Calculated properties

crystal & symmetry & system & functional & energy relative to the unstrained cell [meV/atom] & uniaxial stress, positive in tension [GPa] \\
\hline
Cu$_4$TiTe$_4$ & #121 & -0.75% [110] uniaxial strain & DFT-PBEsol & 0.331 & -0.618 \\